an O vacancy in amorphous In-Ga-Zn oxide (In:Ga:Zn = 1:4:1), mean over O sites bonded to 3 Ga by r2SCAN meta-GGA (remark: a learned potential made the glass; not checked against measurements) → ΔE_site relative to the average oxygen site (charge +2) 0.16 eV